First-principles data

We ran r²SCAN on an O atom (bonded to 2 Ga and 1 Zn; 3.64 Å from the defect) at an O vacancy holding one H (charge +1; as H on metal; the missing O was bonded to 1 In, 1 Ga and 1 Zn; nearest metals Ga at 2.0 Å, In at 2.1 Å, Zn at 2.7 Å, In at 3.1 Å and Ga at 3.4 Å) in amorphous InGaZnO$_4$ generated with a cooling rate of 270 K/ps (remark: such values missed their lab check; a learned potential made the glass) and found that its ¹⁷O C_Q is 5.41 MHz and its quadrupole asymmetry parameter η is 0.65.
We ran HSE06 on r2SCAN geometries on an O atom (bonded to 1 Ga and 3 Zn at 1.92 to 2.24 Å) in amorphous In-Ga-Zn oxide (In:Ga:Zn = 1:1:4) (defect-free, quenched sample 1) (remark: such values missed their lab check; a learned potential made the glass) and found that its ¹⁷O C_Q is 1.72 MHz.
We ran HSE06 on r2SCAN geometries on an O atom (bonded to 2 Ga and 1 Zn; 3.33 Å from the defect) at an O vacancy holding one H (charge +1; as H on metal; the missing O was bonded to 2 In and 1 Ga; nearest metals Ga at 1.8 Å, In at 2.1 Å, In at 2.2 Å, Ga at 3.1 Å and Ga at 3.2 Å) in amorphous multicomponent oxide with In, Ga and Zn cations in a mole ratio of 1:3:2 (remark: such values missed their lab check; a learned potential made the glass) and found that its ¹⁷O C_Q is -4.30 MHz.
We ran LAK on r2SCAN geometries on an O atom (bonded to 3 In; 3.20 Å from the defect) at interstitial H (charge +1; as a hydroxyl; nearest metals Zn at 2.4 Å, In at 2.5 Å, Ga at 2.5 Å, Ga at 2.5 Å and Zn at 2.6 Å) in amorphous multicomponent oxide with In, Ga and Zn cations in a mole ratio of 2:1:2 (remark: such values missed their lab check; a learned potential made the glass) and found that its ¹⁷O C_Q is -3.65 MHz.